Simulation summary

## TaPt (Pmma), +1% uniaxial deformation along [001]
MACE-MPA-0 (machine-learned potential) results
lowest optical phonon at the zone centre (negative if imaginary): 34.81 cm⁻¹

## LiVF$_{6}$ (C2/m), +1.2% uniaxial deformation along [001]
r2SCAN results
lowest optical phonon at the zone centre (negative if imaginary): -31.64 cm⁻¹
mean electronic relative permittivity: 2.408
long-wavelength refractive index (mean over directions): 1.552